Computed values

With r2SCAN (our DFT code, on a learned potential's structure), we obtain for a Σ13(134) molybdenum grain boundary a specific grain boundary resistance of 0.7818 fΩ m². Calculations on the Cu Σ3(112) grain boundary with r2SCAN (CP2K, on a learned potential's structure) yield a specific grain boundary resistance of 0.1028 fΩ m². Calculations on the Al-on-Si defect in atomic layer 2 (site 1, next to 4 Si atoms) of the Si/amorphous Mo0.33Si0.67 junction, sample 1 with PET-MAD (a learned potential, unrelaxed) yield an E_seg (bulk → site) of -0.211 eV. With PET-MAD (a learned potential), we obtain for N hopping along Ge(for Si⁰)-Ge(for Si¹⁺)-SiH2(for O) at a Si(111)/SiO2 interface, model A (entry 19: Si-Si 2.30 Å, Si-O-Si 135°) an E_form vs. the atom in crystalline Si of -0.428 eV and an Em of 1.61 eV.